Computed values

When F substituting for O (site 3 of 3) in a sheet of SbAsO4 (1 in 16) is calculated with PBEsol, the EA is 5.18 eV.